Simulation summary

1. gas-phase reaction Al(CH3)3 + CH3OH → Al(CH3O)(CH3)2 + CH4: transition-state theory with Eckart tunneling on ωB97M-V//ωB97X-D3(BJ) (remark: this method missed its lab check on rates; overstated, as the saddle lies below the reactants) log10 rate constant (cm3 molecule-1 s-1, 100 °C, high-P limit) -11.8, log10 rate constant (cm3 molecule-1 s-1, 200 °C, high-P limit) -12.2, log10 rate constant (cm3 molecule-1 s-1, 300 °C, high-P limit) -12.4, log10 rate constant (cm3 molecule-1 s-1, 400 °C, high-P limit) -12.5
2. wurtzite ZnO in P63mc, Sb_{Zn}, +3 charge state, 1 × 10²⁰ defects per cm³, excluding scattering by free carriers, isotropic average: PBEsol (partly with r2SCAN force constants) + T-matrix and Boltzmann transport (remark: the same calculation in r2SCAN missed its lab check on dopants that give free carriers; the change in the bonds probably reaches beyond the atoms calculated) κ_L (300 K, defect mass perturbation only) 38.5 W m⁻¹ K⁻¹
3. bare RuAl(110), N atom (bonded to 2 C and Ti; N-C 1.45 Å, N-Ti 1.99 Å) of intact adsorbed Ti(NMe2)4, coverage 1.00 per nm²: PBEsol ΔSCF on r2SCAN+rVV10 geometries (remark: its lab check passed, but had no case like this; the hole is probably overscreened in this small cell; a charge-transfer final state, so the main line may lie higher) E_B(N 1s) (E_F = 0, calibrated to one experimental line) 397.86 eV
4. reaction Ru(MeCp)2(g) + 17/2 CH3OH(g) → Ru(s) + 17/2 CO(g) + 12 CH4(g): CCSD(T) with measured sublimation enthalpies reaction enthalpy at 298 K -2.96 eV
5. the reaction Rh(acac)(cod)* → Rh(cyclo[CH2CH2CHCHCH2CHCHCH])(acac)* + H* on Rh(111) precovered with 5.7 NH per nm², 1.57 nm² cell, acac: acetylacetonate, cod: 1,5-cyclooctadiene: RPBE//rev-vdW-DF2 (remark: the reactant is unbound in this method, so this means little) forward activation barrier from the adsorbed reactant 3.74 eV
6. gas-phase reaction e + InH2(OH2) → H2O⁺ + InH2 + 2e: r2SCAN-D4//ωB97X-D3(BJ) (remark: not checked against measurements) thermochemical threshold E_th(0 K) 12.74 eV
7. bare Al(111) slab, intact adsorbed aniline, 0.91 nm⁻² coverage: r2SCAN on r2SCAN+rVV10 geometries work function of the adsorbate-covered surface 3.27 eV
8. rutile GeO2 in P42/mnm, N on O's site next to interstitial H, charge 0, atom: N with 1 H at 1.02 Å, 3 Ge at 1.92 to 1.93 Å and 1 O at 2.49 Å, part of the defect: r2SCAN ΔSCF (remark: such values missed their lab check) N 1s core-level binding energy shift relative to substitutional N on the O site in charge state -1 2.22 eV, N 1s initial-state CLS vs. N_O (q = -1) 2.04 eV, N 1s XPS shift due to final-state effects (referenced to nitrogen substituting for oxygen in the -1 charge state) 0.18 eV
9. AlCl2_ad → AlCl_ad + Cl_ad on Al-terminated γ-TiAl (110): optB88-vdW//rev-vdW-DF2 (remark: the same calculation in rev-vdW-DF2 missed its lab check) forward activation barrier from the adsorbed reactant 0.30 eV
10. hydroxylated monoclinic ZrO2(-111), with 4.5 bridging OH per nm², reaction O-H* + HfI4 → O-HfI3* + HI, 1.33 nm² cell: HSE06-D3(BJ)//r2SCAN+rVV10 (remark: r2SCAN+rVV10 missed its lab check on barriers; a lower path may exist; includes a rearrangement of the surface; other bonds change too) energy barrier with respect to the adsorbed state 1.37 eV
11. amorphous Ta2O5, reaction Ta-O + H2 → Ta-H + H-O of one molecule with one Ta-O bond, at one 1.92 Å bond picked for a low transition state, with the attacked Ta bonded to 5 O, and the leaving O to 2 Ta at an angle of 132° to the bond, with the molecule beside it, before it reacts: r2SCAN+rVV10 (remark: a learned potential made the glass) net Bader charge of the tantalum atom under attack 2.96 e, atoms-in-molecules (AIM) net charge of the leaving oxygen -1.17 e, AIM charge on the attacking hydrogen atom from the reactant molecule -0.06 e, Bader charge on the transferred H atom 0.09 e
12. the coherent interface of C54 TiSi2(001) with O-terminated α-quartz SiO2(0001), matched at 1:1 surface cells, rotated by 0.1°, SiO2 strained by -2.9% and -3.4%, with a the shortest axis and c the longest: RPBE (remark: the same calculation in r2SCAN missed its lab check; an idealized interface; the partner is strained, as a thick film wouldn't be; the bare oxygen-rich face may have a lower form) work of adhesion, W_ad 4.97 J/m²